| Compound | Case | Theory | Remark | Result |
|---|---|---|---|---|
| GaMe3 adsorbed on bare IrO2(110) | coverage 0.83 per nm², intact | vdW-DF2 | the same calculation in r2SCAN+rVV10 missed its lab check; distant slab atoms move, so it may depend on the cell's size; the thin slab distorts; at best metastable, as a reacted form is lower in r2SCAN+rVV10 | E_slab+ads − E_slab − E_ads,free -1.30 eV |
| Mo((CH3)3CN)2(N(CH3)2)2 adsorbed on Mo(321) precovered with 9.0 NH per nm² | 1.67 nm² cell | rev-vdW-DF2 | this method missed its lab check on clean surfaces; the layer rearranges into a higher form than its reference, and a lower one may exist; it may split as it lands; the search may have missed a lower arrangement of the layer | chemisorption or physisorption energy (negative if bound) -2.07 eV |
| RuCl4 on CH3-precovered Ru(0001) (5.9 CH3/nm²) | 1.02 nm² cell | RPBE//rev-vdW-DF2 | the same calculation in rev-vdW-DF2 missed its lab check on clean surfaces | chemisorption or physisorption energy (negative if bound) -1.91 eV |
| ClF3 on chlorine-terminated monoclinic HfO2(-111) with terminal and bridging Cl densities of 2.3 and 6.9 per nm² | coverage 0.76 per nm², intact | RPBE-D3//r2SCAN+rVV10 | not checked against measurements; partly dissociated, with a bond stretched by over 18%; at best metastable, as a reacted form is lower in r2SCAN+rVV10 | E_slab+ads − E_slab − E_ads,free -0.27 eV |
| hexafluorobutadiene adsorbed on bare β-Si3N4(0001) | coverage 0.67 per nm², intact | rev-vdW-DF2//r2SCAN+rVV10 | not checked against measurements; the surface is metastable, as it has a lower form; at best metastable, as a reacted form is lower in r2SCAN+rVV10 | E_slab+ads − E_slab − E_ads,free -2.68 eV |
| WCl5 on the unhydroxylated, clean rutile TiO2(110) slab | coverage 0.87 per nm², intact | RPBE-D3//r2SCAN+rVV10 | not checked against measurements; the gap nearly closes, so it's sensitive to the cell and method; depends on the slab's thickness; at best metastable, as a reacted form is lower in r2SCAN+rVV10 | E_slab+ads − E_slab − E_ads,free -1.32 eV |
| ZrF4* on Al-terminated D0₂₃ (tI16) ZrAl3(110) | - | optB88-vdW//rev-vdW-DF2 | the same calculation in rev-vdW-DF2 missed its lab check | chemisorption or physisorption energy (negative if bound) -2.27 eV; formation energy referenced to solid Zr and gas-phase HF and H2 -8.98 eV |
| EtOH adsorbed on GaN(10-10), with one OH on each top Ga and one H on each top N | coverage 1.01 per nm², intact | r2SCAN+rVV10 | not checked against measurements | E_slab+ads − E_slab − E_ads,free -0.81 eV |
| BCl3 on the (2×2) reconstruction of GaAs(100) with mixed As-S dimers on top | coverage 0.78 per nm², intact | ωB97M-V//r2SCAN+rVV10 | not checked against measurements | E_slab+ads − E_slab − E_ads,free -0.65 eV |
| HCl on Si-terminated NbSi2(10-12) with 3.9 preadsorbed SiCl per nm² | 1.53 nm² cell | RPBE//rev-vdW-DF2 | the same calculation in rev-vdW-DF2 missed its lab check on clean surfaces | chemisorption or physisorption energy (negative if bound) 0.07 eV; change in adsorbate binding energy from the clean surface (positive = weakened, negative = strengthened) 0.05 eV |
| TiI4 adsorbed on Al-terminated γ-TiAl(110) precovered with 8.8 CH3 per nm² | 1.37 nm² cell | rev-vdW-DF2 | this method missed its lab check on clean surfaces; the surface itself rearranges; the layer rearranges into a lower form than its reference; the layer has a lower arrangement that the search missed; the search may have missed a lower arrangement of the layer; may include a further rebuilding of the surface; the layer is metastable | chemisorption or physisorption energy (negative if bound) -0.73 eV |
| SiH2(NHtBu)2 adsorbed on bare hexagonal La2O3(0001) | coverage 0.83 per nm², intact | rev-vdW-DF2//r2SCAN+rVV10 | not checked against measurements | E_slab+ads − E_slab − E_ads,free -1.39 eV |
| AlCl3 adsorbed on Al/Co-terminated CoAl(110) precovered with 6.6 CO per nm² | 0.91 nm² cell | optB88-vdW//rev-vdW-DF2 | the same calculation in rev-vdW-DF2 missed its lab check on clean surfaces; the layer rearranges into a higher form than its reference, and a lower one may exist | chemisorption or physisorption energy (negative if bound) -1.41 eV |
| octafluorocyclobutane adsorbed on α-cristobalite SiO2(101) with 4.9 F per nm² | coverage 0.61 per nm², intact | r2SCAN+rVV10 | not checked against measurements | E_slab+ads − E_slab − E_ads,free -0.41 eV |
| SiH3N(CH3)2 adsorbed on Si-terminated Mo3Si(110) precovered with 5.9 I per nm² | 1.35 nm² cell | rev-vdW-DF2 | this method missed its lab check on clean surfaces | chemisorption or physisorption energy (negative if bound) -0.38 eV |
| H2 on the Si-terminated RhSi(011) surface (MnP type, axes b < a < c) with a precoverage of 15.2 H per nm² | 1.58 nm² cell | optB88-vdW//rev-vdW-DF2 | the same calculation in rev-vdW-DF2 missed its lab check on clean surfaces | chemisorption or physisorption energy (negative if bound) -0.08 eV; change in adsorbate binding energy from the clean surface (positive = weakened, negative = strengthened) 0.00 eV |
| CH3CH(CH3)OH(ads) on Ir(111) (1.9 CH3C5H4/nm² preadsorbed) | 1.61 nm² cell | r2SCAN+rVV10//rev-vdW-DF2 | the same calculation in rev-vdW-DF2 missed its lab check on clean surfaces | chemisorption or physisorption energy (negative if bound) -0.75 eV |
| RhCl(CO)2 adsorbed on the Rh-precovered (15.8 nm⁻²), Al/Rh-terminated (110) surface of RhAl | 1.01 nm² cell | optB88-vdW//rev-vdW-DF2 | the same calculation in rev-vdW-DF2 missed its lab check on clean surfaces; the surface itself rearranges | chemisorption or physisorption energy (negative if bound) -4.01 eV |
| SiCl4 on Si-terminated TaSi2(10-12) with 6.5 preadsorbed CH3 per nm² | 1.53 nm² cell | optB88-vdW//rev-vdW-DF2 | the same calculation in rev-vdW-DF2 missed its lab check on clean surfaces; the surface itself rearranges | chemisorption or physisorption energy (negative if bound) -0.50 eV; change in adsorbate binding energy from the clean surface (positive = weakened, negative = strengthened) 0.03 eV |
| PH3 on a fluorinated bixbyite In2O3(111) slab with 10.1 surface F per nm² | coverage 0.56 per nm², intact | r2SCAN+rVV10 | not checked against measurements; electrons probably enter the slab's conduction band, so it's sensitive to the cell and method; a lower structure may have been missed; one of several forms of this termination | E_slab+ads − E_slab − E_ads,free -0.37 eV |
| SiMe3(NMe2) adsorbed on bare ZrN(100) | coverage 0.73 per nm², intact | vdW-DF2 | the same calculation in r2SCAN+rVV10 missed its lab check | E_slab+ads − E_slab − E_ads,free -0.91 eV |
| Hf(NMe2)4 adsorbed on hydroxylated MgO(111), with 13.1 bridging OH per nm² | coverage 1.09 per nm², intact | RPBE-D3//r2SCAN+rVV10 | not checked against measurements | E_slab+ads − E_slab − E_ads,free -1.25 eV |
| Cl2/fluorinated rutile-SnO2(110) (F_t 4.7 nm⁻², F_br 4.7 nm⁻²) | coverage 0.78 per nm², intact | HSE06-D3//r2SCAN+rVV10 | not checked against measurements; the gap nearly closes, so it's sensitive to the cell and method; depends on the slab's thickness | E_slab+ads − E_slab − E_ads,free -0.34 eV |
| Hf(NMe2)4 adsorbed on bare InAs(110) | coverage 0.64 per nm², intact | ωB97M-V//r2SCAN+rVV10 | the same calculation in r2SCAN+rVV10 missed its lab check | E_slab+ads − E_slab − E_ads,free -2.11 eV |